| compound | case | functional | result |
|---|---|---|---|
| free pair of neutral hydrogen and carbon atoms | lowest state identified, negative values mean the carbon end is negative | scalar-relativistic r2SCAN | dipole moment at a separation of 0.05 Å 0.01 D; dipole moment at a separation of 0.07 Å 0.04 D; dipole moment at a separation of 0.1 Å 0.13 D; dipole moment at a separation of 0.125 Å 0.26 D; dipole moment at a separation of 0.15 Å 0.40 D; dipole moment at a separation of 0.2 Å 0.53 D |
| an isolated pair of neutral B and Hf atoms | lowest electronic state found, positive if the Hf end is positive | scalar-relativistic r2SCAN | dipole moment at a separation of 0.15 Å -0.08 D; dipole moment at a separation of 0.2 Å -0.06 D; dipole moment at a separation of 0.25 Å -0.01 D; dipole moment at a separation of 0.3 Å 0.63 D; dipole moment at a separation of 0.35 Å 0.77 D; dipole moment at a separation of 0.4 Å 0.81 D |
| gaseous PHCl2 | - | PBE0-D3(BJ) | molecular dipole moment 1.16 D; highest occupied molecular orbital eigenvalue, ε$_{HOMO}$ -7.85 eV; computed ΔE$_{HOMO}$-LUMO 6.46 eV; zero point energy 32.0 kJ mol⁻¹; S⦵(298 K) 290 J/(mol K); ω of the strongest IR band (harmonic) 516 cm^-1 |
| free pair of neutral rhodium and tantalum atoms | lowest state identified, negative values mean the tantalum end is negative | scalar-relativistic r2SCAN | dipole moment at a separation of 1.4 Å 0.55 D; dipole moment at a separation of 1.5 Å 0.76 D; dipole moment at a separation of 1.6 Å 1.13 D; dipole moment at a separation of 1.8 Å 1.80 D; dipole moment at a separation of 2 Å 2.12 D |
| gaseous GaH2(OMe) | name: dihydrido(methoxo)gallium | ωB97M-V without VV10//ωB97X-D3(BJ) | electric dipole moment 1.17 D |
| free pair of neutral neon and sulfur atoms | lowest state identified, negative values mean the sulfur end is negative | scalar-relativistic r2SCAN | dipole moment at a separation of 0.35 Å 1.28 D; dipole moment at a separation of 0.4 Å -0.42 D; dipole moment at a separation of 0.45 Å -0.27 D; dipole moment at a separation of 0.5 Å -1.53 D; dipole moment at a separation of 0.6 Å -4.23 D; dipole moment at a separation of 0.7 Å -4.91 D |
| gaseous toluene | - | ωB97M-V without VV10//ωB97X-D3(BJ) | electric dipole moment 0.39 D; α$_{iso}$ (static, electronic) 12.4 Å3 |
| gaseous SbH2(NEtMe) | name: (ethylmethylamido)dihydridoantimony | ωB97M-V without VV10//ωB97X-D3(BJ) | electric dipole moment 0.68 D |